amorphous La52Hf48 oxide
functional: r2SCAN+rVV10
remark: a learned potential made the glass
density: 7.533 g/cm3
Young's modulus E: 96.6 GPa
cation coordination number (mean): 6.44
mean bond distance: 2.302 Å
formation energy E_f: -3.75 eV per atom

TiWB glass (atomic ratio Ti:W:B = 63:23:14)
functional: r2SCAN
remark: a learned potential made the glass
density: 8.021 g/cm3
mean coordination number: 12.1
mean bond distance: 2.790 Å
formation energy E_f: -0.00951 eV per atom